Calculated properties

amorphous SiO2 with 4.1 OH per 100 Å² of surface, HfCl4 adsorbed on a full inhibitor layer of HCOOH (bound by HCOOH + OH* → CHO2* + H2O; 4.1 per nm²), less one molecule per cell,, 1.45 nm² surface unit cell; transition-state theory on HSE06-D3(BJ)//r²SCAN+rVV10 (remark: not checked against measurements; one patch of a glass that a learned potential made; the slab has a lower form; with estimated vibrations); Arrhenius activation energy for molecular desorption (250 °C): 1.08 eV; log10 of the molecular desorption rate constant in s⁻¹ at 150 °C: 4.9; log10 of the molecular desorption rate constant in s⁻¹ at 250 °C: 7.4; log10 of the molecular desorption rate constant in s⁻¹ at 350 °C: 9.1
β-Si3N4(0001) with 6.0 OH and 6.0 NH per nm², (ethylcyclopentadienyl)(pyrrolyl)ruthenium adsorbed, 1.50 nm² cell; transition-state theory on ωB97M-V//r²SCAN+rVV10 (remark: not checked against measurements; the slab has a lower form); Arrhenius activation energy for molecular desorption (250 °C): 0.97 eV; log10 of the molecular desorption rate constant in s⁻¹ at 150 °C: 6.6; log10 of the molecular desorption rate constant in s⁻¹ at 250 °C: 8.9; log10 of the molecular desorption rate constant in s⁻¹ at 350 °C: 10.4; log10 of the molecular desorption rate constant in s⁻¹ at 450 °C: 11.4
bare W(110), tetrakis(dimethylamido)hafnium adsorbed on a full inhibitor layer of butanal (bound by butanal → C4H7O* + ½ H2; 4.0 per nm²), less one molecule per cell,, 1.48 nm² cell; transition-state theory on optB88-vdW//r²SCAN+rVV10 (remark: not checked against measurements; with estimated vibrations); Arrhenius activation energy for molecular desorption (250 °C): 1.19 eV; log10 of the molecular desorption rate constant in s⁻¹ at 150 °C: 5.0; log10 of the molecular desorption rate constant in s⁻¹ at 250 °C: 7.7; log10 of the molecular desorption rate constant in s⁻¹ at 350 °C: 9.5
amorphous Al2O3 with 7.2 OH per 100 Å² of surface, MoCl5 adsorbed, 1.11 nm² surface unit cell; transition-state theory on r²SCAN+rVV10 (remark: not checked against measurements; includes a rearrangement of the surface; one patch of a glass that a learned potential made; the reference surface relaxed to a lower form; the slab has a lower form); Arrhenius activation energy for molecular desorption (250 °C): 1.88 eV; log10(ν_des / s⁻¹) for desorption of the intact molecule at 250 °C: 17.7; log10 of the molecular desorption rate constant in s⁻¹ at 150 °C: -4.7; log10 of the molecular desorption rate constant in s⁻¹ at 250 °C: -0.4; log10 of the molecular desorption rate constant in s⁻¹ at 350 °C: 2.5; log10 of the molecular desorption rate constant in s⁻¹ at 450 °C: 4.6
bare (100) face of TiN, RuO4 adsorbed on a full inhibitor layer of HCOOH (bound by HCOOH → CHO2* + ½ H2; 5.6 per nm²), less one molecule per cell,, 1.78 nm² surface unit cell; transition-state theory on r²SCAN+rVV10 (remark: not checked against measurements; with estimated vibrations); Arrhenius activation energy for molecular desorption (250 °C): 4.74 eV; log10(ν_des / s⁻¹) for desorption of the intact molecule at 250 °C: 17.8; log10 of the molecular desorption rate constant in s⁻¹ at 150 °C: -38.7; log10 of the molecular desorption rate constant in s⁻¹ at 250 °C: -27.9; log10 of the molecular desorption rate constant in s⁻¹ at 350 °C: -20.6
amorphous HfO2 with 6.7 OH per nm², thiophene adsorbed, 1.19 nm² cell; transition-state theory on HSE06-D3(BJ)//r²SCAN+rVV10 (remark: not checked against measurements; one patch of a glass that a learned potential made); Arrhenius activation energy for molecular desorption (250 °C): 0.86 eV; log10 of the molecular desorption rate constant in s⁻¹ at 150 °C: 5.7; log10 of the molecular desorption rate constant in s⁻¹ at 250 °C: 7.6; log10 of the molecular desorption rate constant in s⁻¹ at 350 °C: 9.0; log10 of the molecular desorption rate constant in s⁻¹ at 450 °C: 9.9
clean (110) surface of molybdenum, tetrakis(dimethylamido)molybdenum adsorbed on a full inhibitor layer of aniline (bound by aniline → C6H6N* + ½ H2; 2.6 per nm²), less one molecule per cell,, 1.54 nm² surface unit cell; transition-state theory on rev-vdW-DF2//r²SCAN+rVV10 (remark: not checked against measurements; its electronic state is in doubt; with estimated vibrations); Arrhenius activation energy for molecular desorption (250 °C): 0.73 eV; log10 of the molecular desorption rate constant in s⁻¹ at 150 °C: 9.9; log10 of the molecular desorption rate constant in s⁻¹ at 250 °C: 11.6; log10 of the molecular desorption rate constant in s⁻¹ at 350 °C: 12.7
clean (0001) surface of ruthenium, trichloro(cyclopentadienyl)hafnium adsorbed on a full inhibitor layer of aniline (bound by aniline → C6H6N* + ½ H2; 1.9 per nm²), 1.57 nm² surface unit cell; transition-state theory on rev-vdW-DF2//r²SCAN+rVV10 (remark: not checked against measurements; with estimated vibrations); Arrhenius activation energy for molecular desorption (250 °C): 2.11 eV; log10 of the molecular desorption rate constant in s⁻¹ at 150 °C: -6.0; log10 of the molecular desorption rate constant in s⁻¹ at 250 °C: -1.2; log10 of the molecular desorption rate constant in s⁻¹ at 350 °C: 2.0
bare TiSi2(001) in the C54 phase, HfCl4 adsorbed on a full inhibitor layer of pyridine (bound by pyridine → C5H4N* + H*; 3.8 per nm²), 1.57 nm² surface unit cell; transition-state theory on r²SCAN+rVV10 (remark: not checked against measurements; the slab has a lower form; with estimated vibrations); Arrhenius activation energy for molecular desorption (250 °C): 0.52 eV; log10(ν_des / s⁻¹) for desorption of the intact molecule at 250 °C: 17.6; log10 of the molecular desorption rate constant in s⁻¹ at 150 °C: 11.4; log10 of the molecular desorption rate constant in s⁻¹ at 250 °C: 12.6
amorphous TiO2 with 4.1 OH per 100 Å² of surface, bis(ethylcyclopentadienyl)ruthenium adsorbed on a full inhibitor layer of bis(dimethylamino)dimethylsilane (bound by SiMe2(NMe2)2 + H* → SiC4H12N* + C2H7N; 2.0 per nm²), 1.46 nm² surface unit cell; transition-state theory on r²SCAN+rVV10 (remark: not checked against measurements; one patch of a glass that a learned potential made; with estimated vibrations); Arrhenius activation energy for molecular desorption (250 °C): 0.71 eV; log10(ν_des / s⁻¹) for desorption of the intact molecule at 250 °C: 18.2; log10 of the molecular desorption rate constant in s⁻¹ at 150 °C: 9.8; log10 of the molecular desorption rate constant in s⁻¹ at 250 °C: 11.4; log10 of the molecular desorption rate constant in s⁻¹ at 350 °C: 12.5